DFT results

Crystal  Space group  System  Functional  Result
Mn5B2  C2/c, No. 15  +3% [010] uniaxial strain, lateral dimensions fixed  DFT (r2SCAN)  electronic DOS in a window of about ±0.4 eV centered on the Fermi energy 0.586 states/eV per atom; DOS spin polarization near E_F -23.28 %; largest single-site spin moment (m_max) 3.242 μB; E_strained − E_unstrained 17.75 meV per atom; uniaxial tensile stress (negative in compression) 4.506 GPa
Ga2BNAs2  P3m1, No. 156  -  r2SCAN+D4  electronic DOS in a window of about ±0.4 eV centered on the Fermi energy 0.066 states/eV per atom
Nb2Pt2S6TeSe  Cm, No. 8  -  GFN1-xTB (tight binding)  electronic DOS in a window of about ±0.4 eV centered on the Fermi energy 0.611 states/eV per atom
Nb4W2Si3Ge  Imma  -  HISS  electronic DOS in a window of about ±0.4 eV centered on the Fermi energy 0.426 states/eV per atom
Sc2W2BC2  P1, No. 1  under biaxial strain of +1.6% in the (001) plane  v2-sregTM  electronic DOS in a window of about ±0.4 eV centered on the Fermi energy 0.435 states/eV per atom
Zr4NiGa  P4/mcc, No. 124  pressurized to 6 GPa  rev-vdW-DF2  electronic DOS in a window of about ±0.4 eV centered on the Fermi energy 1.191 states/eV per atom
Pt3Ti2CuAl6  Cmmm, No. 65  -  vdW-DF-C09  electronic DOS in a window of about ±0.4 eV centered on the Fermi energy 0.489 states/eV per atom
MgZrNi2  P4/mmm, No. 123  P4/mmm-ordered, unlike-pair fraction 33%  DFT-PBEsol  electronic DOS in a window of about ±0.4 eV centered on the Fermi energy 0.694 states/eV per atom
Cr3S4  R-3, No. 148  -  DFT-PBEsol  electronic DOS in a window of about ±0.4 eV centered on the Fermi energy 0.632 states/eV per atom
AgSn2Se3  C2/c  -  DFT (r2SCAN)  electronic DOS in a window of about ±0.4 eV centered on the Fermi energy 0.347 states/eV per atom; energy relative to the ordered Immm structure 8.390 meV per atom
Pt9AuSn2  P4/mmm, No. 123  -  v2-sregTM  electronic DOS in a window of about ±0.4 eV centered on the Fermi energy 0.781 states/eV per atom
SrBi4O6Br2  I4/mmm  -  r2SCAN+D3(BJ)  electronic DOS in a window of about ±0.4 eV centered on the Fermi energy 0.138 states/eV per atom; isotropic shear modulus μ (Hill approximation) 29.89 GPa; aggregate Young's modulus Y (VRH) 73.81 GPa; C11 126.7 GPa; C12 74.57 GPa; C13 23.05 GPa